formula  system  method  remark  mean effective coordination number of Al  mean bond length of Al [Å]  mean Bader charge of Al [e]  shortest distance from Al to H [Å]  mean change in the bond vectors far from the dopants [Å]
freestanding (-111)-oriented monoclinic HfO2 (P21/c) thin film with a thickness of 6 cation layers  with 2 H2O taken up on each face, doped with 1 Al for Hf and 1 interstitial H per 44 Å² cell, dopants in the outermost cation layer  r²SCAN+rVV10  not checked against measurements  4.8  1.871  2.50  3.05  0.00